Calculated properties

TaP(103) slab [I4₁md]; DFT (r2SCAN); surface energy: 2.51 J/m²
Pt₄IrSe₄(103̄) slab [P2₁/c]; DFT (r2SCAN); surface energy: 0.61 J/m²
BaScSb2 [P21/c], (110) surface; r²SCAN+rVV10; surface energy: 0.69 J/m²
BiSbTe₄(101̄6) slab [P3m1]; DFT (r2SCAN); surface energy: 0.27 J/m²
Mn₂GeN₃(100) slab [Cmc2₁]; DFT (r2SCAN); surface energy: 1.66 J/m²
G-type Pr₂Si₂O₇(102̄) slab; DFT (r2SCAN); surface energy: 1.00 J/m²
Mg2GaSbN4 [I-42m], (001) surface; DFT (r2SCAN) (remark: may be polar); surface energy: 1.85 J/m²
Sr2GaNbO6 [Fm-3m], (100) surface; DFT (r2SCAN); surface energy: 1.28 J/m²
Li2In3Ge3 [Imm2], (010) surface; DFT-PBEsol; surface energy: 0.70 J/m²
Rb₄SnO₄(102) slab [P2₁2₁2₁]; DFT (r2SCAN); surface energy: 0.32 J/m²
Sc3ON [R-3], (10-14) surface; DFT (r2SCAN); surface energy: 1.44 J/m²
C12H10 [P21/c], (11-1) surface; r²SCAN+rVV10; surface energy: 0.13 J/m²
NaZn₉Ga₂(111) slab [I4₁/amd]; DFT (r2SCAN); surface energy: 0.83 J/m²
NaGaMo₃O₈(101̄2) slab [P6₃mc]; r²SCAN+U (remark: may be polar); surface energy: 1.32 J/m²
La₃Ti₂Ge₂Si₂N₁₁(201) slab [Pba2]; DFT (r2SCAN); surface energy: 1.67 J/m²
Mg₆Cd₂SeS₇(111) slab [I4/mmm]; DFT (r2SCAN); surface energy: 0.60 J/m²
ScSi(010) slab [Pnma]; DFT (r2SCAN); surface energy: 1.42 J/m²
eta-AuSn₄(110) slab [Ccce]; DFT (r2SCAN) (remark: perhaps lowered by a distortion); surface energy: 0.42 J/m²
CuHg₂GaTe₄(102) slab [I4̄]; r²SCAN+rVV10; surface energy: 0.38 J/m²
Sr₄BiSbTe(010) slab [I2₁2₁2₁], a different cut; r²SCAN+rVV10 (remark: may be polar); surface energy: 0.84 J/m²
chalcopyrite MgSnAs2 [I-42d], (211) surface; r²SCAN+rVV10; surface energy: 0.84 J/m²
La₂ZnSnO₆(010) slab [P2₁/c]; DFT (r2SCAN); surface energy: 1.20 J/m²
LiZnGe(0001) slab [P6̄m2]; DFT (r2SCAN); surface energy: 0.48 J/m²
CdGa2SnP4 [P-42m], (101) surface; r²SCAN+rVV10 (remark: may be polar); surface energy: 0.94 J/m²